Simulation summary

K₄CO₅ in P2₁ by r2SCAN meta-GGA => E_form -1.60 eV per atom
ThTl₆I₁₀ in C2/m by r2SCAN meta-GGA => E_form -0.95 eV per atom